- A15 Cr$_{3}$Pt: r2SCAN (remark: without LO-TO splitting) highest Γ-point phonon frequency 257 cm⁻¹
- HfZrRu$_{2}$As$_{2}$ (P-4m2): PBEsol lowest optical-branch frequency at the BZ center (negative for an imaginary mode) 82.83 cm⁻¹
- BeHgS$_{2}$ (P-4m2): PBEsol (remark: doubtful: two programs disagree under PBEsol) c-axis lattice thermal conductivity at 300 K 2.462 W/(m·K)
- TaW$_{2}$MoAs$_{4}$ (Amm2): r²SCAN+SOC electronic density of states near the Fermi level (within about 0.2 eV) 0.379 states/eV per atom
- strontium selenate (I4$_{1}$/a), -1.5% isotropic strain within the (001) plane: r2SCAN static dielectric constant 9
- RbReCl6 (R-3), +0.5% biaxial strain in the (10-10) plane: PBEsol (remark: without LO-TO splitting) highest Γ-point phonon frequency 373 cm⁻¹
- LaZnGa2 (R-3m), on the lattice of LaAuGa2: r2SCAN intrinsic resistivity at 300 K 34 uOhm cm
- HgBeZnTe3 (P3m1): PBEsol cell volume per atom 28 Å^3/atom